OH-terminated α-cristobalite SiO2(101) bearing 4.9 single Si–OH groups per square nanometer, C atom (in C4H11O2Si; bonded to 2 H, C and Si) of the adsorbed product of the step O-Si(nPr)(OMe)2* + H2O → O-Si(nPr)(OH)(OMe)* + MeOH (earlier: Si(nPr)(OMe)3 binds at O-H and loses OMe as MeOH), coverage 0.61 per nm² by r²SCAN ΔSCF on r²SCAN+rVV10 geometries (remark: its lab check passed, but had no case like this; the product may have lower forms) => core-level C 1s binding energy (from the vacuum level of the adsorbate-free surface, calibrated to one measured line) 290.00 eV
Mo(110)-(2×1)-O (θ = 1/2, 3-fold hollow sites), C atom (in C2H5O; bonded to 2 H, O and C) of reacted SiMe3(OEt) (split into C3H9Si (on O) and C2H5O (on Mo)), coverage 0.89 per nm² by RPBE ΔSCF on r²SCAN+rVV10 geometries (remark: its lab check passed, but had no case like this; other products may be lower) => core-level C 1s binding energy (from the Fermi level, calibrated to one measured line) 286.18 eV
Si(100)-(2×1) with one OH and one H coadsorbed on each dimer in a non-alternating arrangement along the row, C atom (in C6H16HfN2; bonded to 2 H, N and C; one of 2 alike) of the adsorbed product of the step O-H* + O-Hf(NEtMe)3* → (O)2Hf(NEtMe)2* + HNEtMe (earlier: Hf(NEtMe)4 binds at O-H and loses NEtMe as HNEtMe), coverage 0.85 per nm² by HSE06 ΔSCF on r²SCAN+rVV10 geometries (remark: its lab check passed, but had no case like this; the product may have lower forms) => core-level C 1s binding energy (from the vacuum level of the adsorbate-free surface, calibrated to one measured line) 290.34 eV
bare, unpassivated (110) RuAl, C atom (bonded to 3 H and N; one of 2 alike) of intact adsorbed SiH3(NMe2), coverage 1.00 per nm² by r²SCAN ΔSCF on r²SCAN+rVV10 geometries (remark: its lab check passed, but had no case like this; at best metastable, as a reacted form is lower) => core-level C 1s binding energy (from the Fermi level, calibrated to one measured line) 285.80 eV
Ir(111) with a quarter monolayer of O adsorbed at fcc hollows in a (2×2) pattern, C atom (bonded to H and 2 C; C-C 1.38 to 1.48 Å) of intact adsorbed MgCp2, coverage 0.98 per nm² by PBEsol ΔSCF on r²SCAN+rVV10 geometries (remark: its lab check passed, but had no case like this; partly dissociated, with a bond stretched by over 18%) => core-level C 1s binding energy (from the Fermi level, calibrated to one measured line) 283.82 eV
Ru(0001) with 1 ML of H in fcc sites, C atom (in C8H25MoN4; bonded to 3 H and N; one of 8 alike) of reacted Mo(NMe2)4 (turned into C8H25MoN4 (with H from the slab, on Ru)), coverage 0.99 per nm² by r²SCAN ΔSCF on r²SCAN+rVV10 geometries (remark: its lab check passed, but had no case like this; other products may be lower) => core-level C 1s binding energy (from the Fermi level, calibrated to one measured line) 285.59 eV
clean surface of InGaZnO4 in the amorphous phase, C atom (in C2H8NSi; bonded to 3 H and N; C-N 1.50 Å) of reacted SiH3(NMe2) (split into C2H8NSi (on O and Zn) and H (on Ga)), coverage 0.86 per nm² by PBEsol ΔSCF on r²SCAN+rVV10 geometries (remark: its lab check passed, but had no case like this; one small patch, and a learned potential made the glass; other products may be lower) => core-level C 1s binding energy (from the vacuum level of the adsorbate-free surface, calibrated to one measured line) 291.73 eV
gaseous tris(tert-butyl)gallium (Ga(tBu)3), C atom (bonded to 3 C and Ga; one of 3 alike), isolated molecule by RPBE ΔSCF on r²SCAN+rVV10 geometries (remark: its lab check passed, but lacked some of these elements) => core-level C 1s binding energy (from the vacuum level, calibrated to one measured line) 289.47 eV, core-level C 1s binding-energy shift (relative to C bonded to 4 H in gaseous CH4) -1.37 eV
β-Si3N4 (0001) facet functionalized with NH2 at 6.0/nm² and NH at 6.0/nm², C atom (in C4H10Ga; bonded to 2 H, C and Ga; one of 2 alike) of the adsorbed product of the step N-H* + GaEt3 → N-GaEt2* + C2H6, coverage 0.67 per nm² by HSE06 ΔSCF on r²SCAN+rVV10 geometries (remark: its lab check passed, but had no case like this; the product may have lower forms) => core-level C 1s binding energy (from the vacuum level of the adsorbate-free surface, calibrated to one measured line) 287.27 eV
non-crystalline HfO2 carrying 6.7 OH per nm² of surface, C atom (bonded to 3 H and N; one of 3 alike) of intact adsorbed NMe3, coverage 0.84 per nm² by HSE06 ΔSCF on r²SCAN+rVV10 geometries (remark: its lab check passed, but had no case like this; one small patch, and a learned potential made the glass) => core-level C 1s binding energy (from the vacuum level of the adsorbate-free surface, calibrated to one measured line) 290.41 eV
clean Si-Co-Si trilayer-terminated CoSi2(111), C atom (bonded to 3 H and S) of intact adsorbed MeSH, coverage 0.91 per nm² by PBEsol ΔSCF on r²SCAN+rVV10 geometries (remark: its lab check passed, but had no case like this) => core-level C 1s binding energy (from the Fermi level, calibrated to one measured line) 284.78 eV
(0001)-oriented α-Al2O3 with its surface hydroxylated to 15.3 bridging OH per nm², C atom (bonded to 3 H and C; one of 4 alike) of intact adsorbed Zr(NEtMe)4, coverage 0.73 per nm² by HSE06 ΔSCF on r²SCAN+rVV10 geometries (remark: its lab check passed, but had no case like this) => core-level C 1s binding energy (from the vacuum level of the adsorbate-free surface, calibrated to one measured line) 289.02 eV